At the DFT-PBEsol level, LaCoBC (P4/nmm) shows a density of electronic states g(E) within roughly 0.4 eV on either side of the Fermi level of 0.938 states/eV per atom, a spin polarization near the Fermi level of -25.10 % and a maximum atom-resolved spin moment of 0.372 μ_B. At the DFT-PBEsol level, a neutral zinc vacancy (V<sub>Zn</sub>) in Cu<sub>2</sub>Sc<sub>3</sub>Zn<sub>3</sub> (P-62m) (supercell size: 24 atoms) shows a density of electronic states g(E) within roughly 0.4 eV on either side of the Fermi level of 0.795 states/eV per atom. According to BEEF-vdW, LaY5Al4 (P4/mmm) has a density of electronic states g(E) within roughly 0.2 eV on either side of the Fermi level of 0.665 states/eV per atom. At the HSEsol level, the (110) surface of Ba3Mg4La (P4/mmm) (8.8 Å film) shows a calculated band gap of 0.00 eV.